First-principles data

According to DD-PBE0 + transition-state theory with r2SCAN prefactors, (H₂)_i in a-InGaZnO₄ (3 K/ps quench) (mean over near-void sites) (remark: a learned potential made the glass; not checked against measurements) has a log10 of the per-second rate of H₂ relocation over the lowest barrier, 0 charge state, 100 °C of 0.2.